Compound, System, Method, Remark, Segregation energy from its most stable site in bulk Ir (negative if bound) [eV]
O diffusion in the Σ9 symmetric tilt grain boundary of fcc Ir with (114) boundary plane and [1-10] tilt axis, -, RPBE, the same calculation in r2SCAN missed its lab check, -1.37
Al migration along the Ti-terminated Ir(111)/TiN(111) coincidence interface, "16:13 surface unit cells, twist angle 13.9°, in-plane strain in TiN of 0.8% and 0.8%", r²SCAN, "this method missed its lab check; an idealized interface; metastable, as the host can rebuild around the defect", -0.04